DFT results

bare TiN(100) versus amorphous SiO2 with 4.1 OH per nm², initial uptake of tricarbonyl(cycloheptatriene)molybdenum after the inhibitor butanethiol (100 Pa; a layer with a one-molecule gap in each cell wherever it stays), precursor at 10 Pa by transition-state theory on optB88-vdW//r2SCAN+rVV10 (no better than guessing on published processes) (remark: r2SCAN+rVV10 missed its lab check on sticking probabilities; first steps on ideal surfaces, not a film's selectivity; one patch of a glass that a learned potential made; the limits are for a further step that takes 1 s or no time; the slab has a lower form; this approach missed its lab check on selectivity; uptake on SiO2 may be too low; uptake on TiN(100) is rough) => lower-bound estimate of the decadic logarithm of the uptake-rate ratio of TiN(100) to SiO2 at 150 °C -35.4, lower-bound estimate of the decadic logarithm of the uptake-rate ratio of TiN(100) to SiO2 at 250 °C -27.2, lower-bound estimate of the decadic logarithm of the uptake-rate ratio of TiN(100) to SiO2 at 350 °C -23.1, upper limit of log10 of the uptake rate on TiN(100) over that on SiO2 at 150 °C -31.7, upper limit of log10 of the uptake rate on TiN(100) over that on SiO2 at 250 °C -23.6, upper limit of log10 of the uptake rate on TiN(100) over that on SiO2 at 350 °C -18.0